Q: What does LDA give for Sc4In2N3Sb3 (P3m1) (using the In2Al4N3Sb3 cell parameters)?
A: The density of states within about 0.4 eV of the Fermi level is 0.393 states/eV per atom.